Simulation summary

[PBEsol with a finer k-mesh on r2SCAN+rVV10 geometries] tetragonal P4mm PbZr0.5Ti0.5O3(001) slab between two Rh-terminated RhAl(001) contacts held at the same potential, 17 cation planes thick, ending in (Zr,Ti)O2, ordered alloy, CsCl-type RhAl strained to fit the film, abrupt single-domain model (remark: the same calculation in HSE06 missed its lab check; the electrode is strained by up to 5.2%; carriers spilled into the film in r2SCAN+rVV10, so barriers and fields reflect a pinned band edge, not the interface): electron barrier (interface that the polarization points away from) = 1.20 eV, electron barrier (interface that the polarization points toward) = -0.15 eV, hole barrier (interface that the polarization points away from) = 1.21 eV, hole barrier (interface that the polarization points toward) = 2.57 eV
[DFT (r2SCAN)] substitutional Si on an Mo site at the coincidence interface between tetragonal MoSi2(110) and Ti(0001), one antisite atom per 0.71 nm², matched at 4:9 surface cells, rotated by 0.1°, Ti strained by 2.8% and 2.5% (remark: this method missed its lab check; an idealized interface, with no sites tried inside the Ti; the conductor would break within itself first): Rice-Wang change in the work of separation per antisite atom (negative if embrittling) (antisite atom on the Ti fracture surface) = 0.09 eV, change in the work of separation per area (antisite atom on the Ti fracture surface) = 0.02 J/m²
[r2SCAN ΔSCF on r2SCAN+rVV10 geometries] (101)-oriented α-cristobalite SiO2 with a single-silanol surface concentration of 4.9 × 10¹⁴ cm⁻², Cl atom (in ClSb; bonded to Sb; accepting an H bond from O) of the adsorbed product of the step O-SbCl2* + H → O-SbCl* + HCl (earlier: SbCl3 binds at O-H and loses Cl as HCl), coverage 0.61 per nm² (remark: its lab check passed, but had no case like this; the product may have lower forms; less sure, as electrons probably drifted into a level that the hole pulls down): core-level Cl 2p3/2 binding energy (from the vacuum level of the adsorbate-free surface, calibrated to one measured line) = 204.89 eV
[r2SCAN+rVV10 on rev-vdW-DF2 geometries] adsorbate-free β-phase Ga2O3(010), ordered monolayer of the carboxylic acid C5H10O2 (R-COOH → RCOO* + H*, R = butyl, H* on a surface anion) (remark: not checked against measurements; the uncoated surface has a lower, rebuilt form; a small difference, which magnifies errors): reaction energy per added molecule (on going from 1.46 to 2.91 per nm², negative if favourable) = -2.6 eV, reaction energy per added molecule (on going from 2.91 to 4.37 per nm², negative if favourable) = -2.4 eV